At the OFR2 level, Ag-site Cd in Mo-Pd-Ag compound MoPd9Ag2 (P4/mmm) (substituted fraction x = 1/4) shows a mean density of states in a window of roughly ±0.4 eV centred on EF of 0.949 states/eV per atom.